{"formula": "zinc-blende ZnSe", "sg": "F-43m", "case": "P on Zn's site, charge +1", "xc": "DFT-r2SCAN", "on-site force constant of P (in any direction) [eV/Å²]": 6.1}